Computed values

According to MS-B86bl, La₂Rh₂In intermetallic in #127 (remark: doubtful) has a mean density of states in a window of roughly ±0.2 eV centred on E_F of 0.570 states/eV per atom.
At the DFT-PBEsol level, the (001) facet of Y₄RhNi intermetallic in #15 (t_film = 7.6 Å) shows a mean density of states in a window of roughly ±0.2 eV centred on E_F of 1.144 states/eV per atom.